DFT results

Within GGA-PBEsol, the band of the umbrella of CH3 bonded to O (one mode per cell) at the reacting site after the step O-H* + SiMe3(OMe) → O-SiMe2(OMe)* + CH4 on SiO2(101) (α-cristobalite, 4.9 single silanols/nm²) (1.6 nm² surface cell) (remark: not checked against measurements; the product may have lower forms) is found to have an IR band intensity per simulation cell (electric field along the surface normal) of 0.6 km/mol.